DFT results

Crystal  System  Theory  Remark  Result
amorphous HfO2 film surface with an areal OH density of 6.7/nm²  reaction O-H* + GaCl3 → O-GaCl2* + HCl at a full inhibitor layer of aniline (bound by aniline + OH* → C6H6N* + H2O; 4.2 per nm²), 1.19 nm² cell, gas at 10 Pa  transition-state theory on r²SCAN+rVV10  not checked against measurements; one patch of a glass that a learned potential made; with estimated vibrations  log10 of the net rate per site in s⁻¹, ignoring competing reactions (150 °C) -6.7; log10 of the net rate per site in s⁻¹, ignoring competing reactions (250 °C) -5.6; log10 of the net rate per site in s⁻¹, ignoring competing reactions (350 °C) -4.8
methylated amorphous SiO2 (a model of SiOCH), with 2.8 Si-CH3 and 1.4 OH per nm²  reaction O-[C3H9Si]* + Al(iBu)3 → O-Al(iBu)2* + [C3H9Si]iBu (Al(iBu)3 = triisobutylaluminium) at a full inhibitor layer of (dimethylamino)trimethylsilane (bound by SiMe3(NMe2) + H* → SiC3H9* + C2H7N; 0.7 per nm²), 1.45 nm² cell  HSE06-D3(BJ)//r²SCAN+rVV10  not checked against measurements; one patch of a glass that a learned potential made; the slab may have a lower form  transition-state energy (relative to the separated reactants) 0.98 eV; activation barrier (from the adsorbed state) 1.96 eV; reaction energy (from the separated reactants to the adsorbed products) -1.32 eV; reaction energy (from the separated reactants to the separated products) -0.72 eV
bare (100) face of TiN  reaction Ru(EtCp)(NC4H4) → Ru(EtCp)* + NC4H4* (Ru(EtCp)(NC4H4) = (ethylcyclopentadienyl)(pyrrolyl)ruthenium) at a full inhibitor layer of butanethiol (bound by BuSH → C4H9S* + ½ H2; 5.6 per nm²), 1.78 nm² cell, gas at 10 Pa  transition-state theory on optB88-vdW//r²SCAN+rVV10  not checked against measurements; from a constrained structure, not a true saddle; its electronic state is in doubt; the final products' energy is unknown; the inhibitors move aside, over an unknown barrier; the reference layer relaxed to a lower form; with estimated vibrations  log10 of the net rate per site in s⁻¹, ignoring competing reactions (150 °C) -77.3; log10 of the net rate per site in s⁻¹, ignoring competing reactions (250 °C) -62.8; log10 of the net rate per site in s⁻¹, ignoring competing reactions (350 °C) -52.9